DFT results

PbSnO2 [P4/nmm]
functional: PBE+D3(BJ)
volume: 18.9 Å^3/atom

ZrPtSi2 [Pmn2_1], (100) slab, 8.2 Å thick
functional: DFT (PBE)
mean NN distance: 2.545 Å
height difference between the highest and lowest nuclei in the film: 6.320 Å
min. internuclear distance: 2.475 Å

CaPtO3 [Cmcm], neutral Ca-on-Pt antisite, 30-atom cell, from the pure elements
functional: DFT (PBE)
formation enthalpy: -2.73 eV

TiVGe2 [Imm2], (100) surface, 8.0 Å film
functional: DFT (PBE)
workfunction: 3.92 eV

Sr7Mg [P-6m2]
functional: DFT (PBE)
ΔEf: 0.04 eV/atom

ordered Hf1.5Zr0.5MoN3 [R3]
functional: r2SCAN+SOC
calculated VBM–CBM gap: 0.00 eV

tetragonal zirconia, (100) slab, 3.6 Å thick
functional: revPBE
surface energy: 0.69 J/m^2
experiment: ZrO2 (tetragonal, P42/nmc): mean surface energy 0.9 J/m² (nanostructure, surface enthalpy, nanocrystalline samples, area from XRD crystallite size, oxide melt solution calorimetry)

MoP [P-6m2], (11-20) surface, 9.6 Å film
functional: DFT (PBE)
workfunction: 4.63 eV

B11 ZrAg [P4/nmm], (110) surface, 4.9 Å film
functional: DFT (PBEsol)
surface energy: 1.60 J/m^2

δ-hafnium nitride, (001) slab, 13.5 Å thick
functional: DFT (PBEsol)
mean NN distance: 2.199 Å
height difference between the highest and lowest nuclei in the film: 11.38 Å
min. internuclear distance: 2.108 Å

MgRuN2 [R3m], (11-20) slab, 4.9 Å thick
functional: r2SCAN+rVV10
workfunction: 4.12 eV

MgSiP2 [Pna21], (010) surface, 8.1 Å film
functional: HSE06@PBE
electron affinity (EA): 3.77 eV